First-principles data

rutile SnO2, Mn_Sn defect, charge -1, spin 2, about C2h symmetry, nucleus: Sn with 6 O at 2.04 to 2.08 Å, 3.69 Å from the atom with the most spin, mean of 4 alike; DD-PBE0 on HSE06 geometries (remark: the isotropic part lacks core polarization); isotropic ¹¹⁹Sn hyperfine coupling constant A_iso -24.9 MHz; ¹¹⁹Sn dipolar hyperfine coupling T (A∥ = a_iso + 2T) -1.03 MHz